Computed values

formula	space group	method	result	experiment
Cd<sub>5</sub>(AsO<sub>4</sub>)<sub>3</sub>Cl	P6<sub>3</sub>/m	r2SCAN shifted to the HSE06 gap	static refractive index n(0) 1.88; optical permittivity ε<sub>opt</sub> 3.52; refractive index n (λ = 589 nm) 1.91; Δn(λ → ∞) 0.012; double refraction for 589 nm light 0.013; Abbe value 33	-
BaAsN	P-6m2	r2SCAN+rVV10 shifted to the HSE06 gap	static refractive index n(0) 3.83; optical permittivity ε<sub>opt</sub> 14.6; refractive index n (λ = 589 nm) 2.17; Δn(λ → ∞) 0.766; double refraction for 589 nm light 0.358; direct absorption edge (α = 1 μm⁻¹) 0.81 eV	-
LiSrAmTeO<sub>6</sub>	Pc	r2SCAN shifted to the HSE06 gap	static refractive index n(0) 1.90; optical permittivity ε<sub>opt</sub> 3.61; refractive index n (λ = 589 nm) 1.94; Δn(λ → ∞) 0.014; double refraction for 589 nm light 0.018; Abbe value 25	-
Tl<sub>3</sub>Ga<sub>9</sub>O<sub>2</sub>S<sub>13</sub>	P-6	r2SCAN shifted to the HSE06 gap	static refractive index n(0) 2.35; optical permittivity ε<sub>opt</sub> 5.51; refractive index n (λ = 589 nm) 2.47; Δn(λ → ∞) 0.023; double refraction for 589 nm light 0.021; Abbe value 15	-
Tl<sub>2</sub>PbGeCl<sub>6</sub>	C2/m	r2SCAN shifted to the HSE06 gap + SOC	static refractive index n(0) 2.20; optical permittivity ε<sub>opt</sub> 4.85; refractive index n (λ = 589 nm) 2.44; Δn(λ → ∞) 0.058; double refraction for 589 nm light 0.097; direct absorption edge (α = 1 μm⁻¹) 2.07 eV	-
KSr2GaO4	Cmcm	r2SCAN shifted to the HSE06 gap	static refractive index n(0) 1.75; optical permittivity ε<sub>opt</sub> 3.07; refractive index n (λ = 589 nm) 1.78; Δn(λ → ∞) 0.022; double refraction for 589 nm light 0.025; Abbe value 34	-
C<sub>36</sub>H<sub>36</sub>N<sub>2</sub>O<sub>3</sub>Zn	C2	r2SCAN+rVV10 shifted to the HSE06 gap	static refractive index n(0) 1.86; optical permittivity ε<sub>opt</sub> 3.48; refractive index n (λ = 589 nm) 2.03; Δn(λ → ∞) 0.471; double refraction for 589 nm light 0.638; direct absorption edge (α = 1 μm⁻¹) 2.68 eV	-
Mg<sub>2</sub>CrO<sub>4</sub> (magnesium chromium oxide)	C2/c	r2SCAN+U shifted to the HSE06 gap	static refractive index n(0) 2.05; optical permittivity ε<sub>opt</sub> 4.22; refractive index n (λ = 589 nm) 2.19; Δn(λ → ∞) 0.308; double refraction for 589 nm light 0.432; direct absorption edge (α = 1 μm⁻¹) 2.55 eV	-
Na2YMoF8	P2/m	r2SCAN+U shifted to the HSE06 gap	static refractive index n(0) 1.54; optical permittivity ε<sub>opt</sub> 2.38; refractive index n (λ = 589 nm) 1.56; Δn(λ → ∞) 0.053; double refraction for 589 nm light 0.057; Abbe value 57	-
Cd<sub>2</sub>SiS<sub>4</sub>	I-42m	r2SCAN+rVV10 shifted to the HSE06 gap	static refractive index n(0) 2.23; optical permittivity ε<sub>opt</sub> 4.95; refractive index n (λ = 589 nm) 2.32; Δn(λ → ∞) 0.048; double refraction for 589 nm light 0.048; Abbe value 18	-
Pb<sub>2</sub>YSbO<sub>6</sub>	C2/m	r2SCAN shifted to the HSE06 gap	static refractive index n(0) 2.25; optical permittivity ε<sub>opt</sub> 5.05; refractive index n (λ = 589 nm) 2.33; Δn(λ → ∞) 0.012; double refraction for 589 nm light 0.015; Abbe value 21	-
CsRbSbF<sub>5</sub>	Cmcm	r2SCAN shifted to the HSE06 gap	static refractive index n(0) 1.57; optical permittivity ε<sub>opt</sub> 2.45; refractive index n (λ = 589 nm) 1.58; Δn(λ → ∞) 0.054; double refraction for 589 nm light 0.058; Abbe value 45	-
UTl2LiS4	No. 10	r2SCAN shifted to the HSE06 gap	static refractive index n(0) 2.71; optical permittivity ε<sub>opt</sub> 7.35; refractive index n (λ = 589 nm) 3.06; Δn(λ → ∞) 0.346; double refraction for 589 nm light 0.540; direct absorption edge (α = 1 μm⁻¹) 2.14 eV	-
TlPbSeCl	R3m	r2SCAN shifted to the HSE06 gap + SOC	static refractive index n(0) 2.89; optical permittivity ε<sub>opt</sub> 8.36; refractive index n (λ = 589 nm) 3.46; Δn(λ → ∞) 0.004; double refraction for 589 nm light 0.072; direct absorption edge (α = 1 μm⁻¹) 1.30 eV	-
Ca<sub>3</sub>In<sub>2</sub>(SeO<sub>3</sub>)<sub>6</sub>	R-3c	r2SCAN shifted to the HSE06 gap	static refractive index n(0) 1.82; optical permittivity ε<sub>opt</sub> 3.30; refractive index n (λ = 589 nm) 1.85; Δn(λ → ∞) 0.106; double refraction for 589 nm light 0.114; Abbe value 38	-
CsKCaF<sub>4</sub> (cesium potassium calcium fluoride)	I4mm	r2SCAN shifted to the HSE06 gap	static refractive index n(0) 1.45; optical permittivity ε<sub>opt</sub> 2.10; refractive index n (λ = 589 nm) 1.46; Δn(λ → ∞) 0.005; double refraction for 589 nm light 0.005; Abbe value 88	-
CsLiPuO<sub>3</sub> (cesium lithium plutonium oxide)	P2<sub>1</sub>/m	r2SCAN shifted to the HSE06 gap	static refractive index n(0) 1.89; optical permittivity ε<sub>opt</sub> 3.57; refractive index n (λ = 589 nm) 1.96; Δn(λ → ∞) 0.212; double refraction for 589 nm light 0.285; Abbe value 12	-
C<sub>10</sub>H<sub>4</sub>Br<sub>4</sub>N<sub>2</sub>	Cc	r2SCAN+rVV10 shifted to the HSE06 gap	static refractive index n(0) 1.89; optical permittivity ε<sub>opt</sub> 3.56; refractive index n (λ = 589 nm) 1.95; Δn(λ → ∞) 0.296; double refraction for 589 nm light 0.332; Abbe value 20	-
C<sub>14</sub>H<sub>19</sub>N<sub>7</sub>	P-1	r2SCAN+rVV10 shifted to the HSE06 gap	static refractive index n(0) 1.67; optical permittivity ε<sub>opt</sub> 2.79; refractive index n (λ = 589 nm) 1.70; Δn(λ → ∞) 0.053; double refraction for 589 nm light 0.057; Abbe value 39	-
Ba<sub>4</sub>BiAsO	Cmcm	r2SCAN+rVV10 shifted to the HSE06 gap	static refractive index n(0) 2.87; optical permittivity ε<sub>opt</sub> 8.23; refractive index n (λ = 589 nm) 3.51; Δn(λ → ∞) 0.073; double refraction for 589 nm light 0.383; direct absorption edge (α = 1 μm⁻¹) 1.18 eV	-
Lu<sub>2</sub>CAt<sub>2</sub>	P-3m1	r2SCAN+rVV10 shifted to the HSE06 gap	static refractive index n(0) 2.93; optical permittivity ε<sub>opt</sub> 8.58; refractive index n (λ = 589 nm) 3.11; Δn(λ → ∞) 0.301; double refraction for 589 nm light 0.163; direct absorption edge (α = 1 μm⁻¹) 1.74 eV	-
CuTmSrSe3	No. 63	r2SCAN shifted to the HSE06 gap	static refractive index n(0) 2.55; optical permittivity ε<sub>opt</sub> 6.49; refractive index n (λ = 589 nm) 2.74; Δn(λ → ∞) 0.071; double refraction for 589 nm light 0.089; direct absorption edge (α = 1 μm⁻¹) 2.69 eV	-
KLiZrSe3	P21/m	r2SCAN+rVV10 shifted to the HSE06 gap	static refractive index n(0) 2.52; optical permittivity ε<sub>opt</sub> 6.36; refractive index n (λ = 589 nm) 3.08; Δn(λ → ∞) 0.312; double refraction for 589 nm light 0.999; direct absorption edge (α = 1 μm⁻¹) 1.97 eV	-
Na<sub>4</sub>CaP<sub>6</sub>O<sub>18</sub>	C2/c	r2SCAN shifted to the HSE06 gap	static refractive index n(0) 1.55; optical permittivity ε<sub>opt</sub> 2.41; refractive index n (λ = 589 nm) 1.56; Δn(λ → ∞) 0.026; double refraction for 589 nm light 0.027; Abbe value 82	Na4CaP6O18 (phase not stated): refractive index = 1.518 (at 589 nm, least principal value)